Simulation summary

binary-encounter-Bethe (BEB) theory on G0W0 levels//ωB97X-D3(BJ) run on gaseous NF2, name: nitrogen difluoride (remark: this method missed its lab check) finished: peak electron-impact total ionization cross section (TICS) = 4.03 Å²
binary-encounter-Bethe (BEB) theory on G0W0 levels//ωB97X-D3(BJ) run on gaseous CrOBr2, name: dibromooxochromium (remark: not checked against measurements) finished: peak electron-impact total ionization cross section (TICS) = 12.8 Å², electron energy at which the ionization cross section peaks = 72 eV
binary-encounter-Bethe (BEB) theory on G0W0 levels//ωB97X-D3(BJ) run on gaseous SiH2(AsH3), name: (arsine)dihydridosilicon (remark: this method missed its lab check) finished: peak electron-impact total ionization cross section (TICS) = 10.8 Å²
binary-encounter-Bethe (BEB) theory on G0W0 levels//ωB97X-D3(BJ) run on gaseous WO2, name: tungsten dioxide (remark: not checked against measurements; spin-contaminated) finished: peak electron-impact total ionization cross section (TICS) = 8.22 Å², electron energy at which the ionization cross section peaks = 80 eV